Computed values

With r²SCAN+rVV10, we obtain for a freestanding nanosheet of polar Pmn2_1-phase HfO2 with (011) faces and 5 cation layers (hkl for a 3.4 × 5.1 × 3.8 Å cell, ε_biax = +1.5%, bare) (remark: not checked against measurements; it may have no barrier to the lower form; only metastable) a vacuum level at the polarization's positive face minus that at its negative face of 0.00 eV.

With LDA on r²SCAN+rVV10 geometries, we obtain for a free-standing (100) film of 6 cation layers cut from polar orthorhombic (Pca21) Hf0.5Zr0.5O2 (polar axis c, Hf and Zr in alternate planes, with 1 × (O replaced by 2 Cl) on each face per 26 Å² cell) (remark: not checked against measurements) a vacuum level at the polarization's positive face minus that at its negative face of -0.50 eV.